Computed values

monoclinic Al3Ga4InSb6As2 (Pm), neutral vacant Al site (next to 2 As and 2 Sb), 32 atoms/cell | DFT-PBEsol | mean radial displacement of the defect's first coordination shell (positive outward): -0.291 Å | maximum change in position of a host atom: 0.577 Å
rhombohedral HgGeSb2 (11-20) surface (R3m), film thickness 6.7 Å | DFT-r2SCAN (remark: doubtful: it includes the strain energy of another functional's geometry) | γ_surf: 0.30 J m-2
Pb3Sn3S3Te2Se (Cm) | SevenNet-0 (machine-learned potential) | volume: 29.3 Å³/atom
Cs2HgS2 (P21/c), Ag substituting for Hg, 1 in 6 | DFT (LDA) (remark: doubtful: it includes the strain energy of another functional's geometry) | substitution energy E_sub: 1.15 eV
tetragonal LiBGeO4 (I-4), biaxially strained by -1.2% in the (001) plane | DFT-PBEsol | a-axis length: 4.456 Å | unit-cell parameter c: 6.984 Å [measured: unstrained LiBGeO4 (I-4): a = 4.501, c = 6.898 Å]
Mo2WS2Se4, neutral vacant Mo site (next to 4 S and 2 Se) in a sheet, 27 atoms/cell | DFT (LDA) (remark: doubtful: the moment doesn't fit the electron count, so bands are partly filled on this k-mesh) | total magnetization of the cell: 0.633 μ_B | highest spin magnetic moment among all atomic sites: 0.080 μ_B
trigonal AlIn2P3 (P3m1), neutral vacant P site (next to 3 Al and 1 In), 24-atom supercell, referenced to the pure elements | DFT-PBE (remark: doubtful) | formation enthalpy: 3.37 eV
ZrSSe, neutral vacant Se site (site 2 of 3) in a sheet, 24-atom supercell, referenced to the pure elements | r²SCAN+D3(BJ) (remark: doubtful: it includes the strain energy of another functional's geometry) | formation enthalpy: 3.20 eV